Crystal & Case & Theory & Remark & C_Q(¹⁷O) [MHz] \\
\hline
amorphous InGaZnO4 & O atom (bonded to 2 In and 1 Zn; 3.61 Å from the defect) at interstitial H (charge +1; as a hydroxyl; nearest metals Ga at 2.3 Å, Zn at 2.6 Å, In at 2.8 Å, In at 2.9 Å and In at 3.0 Å) & HSE06 on r²SCAN geometries & such values missed their lab check; a learned potential made the glass; includes a lasting rearrangement of the glass & 4.28 \\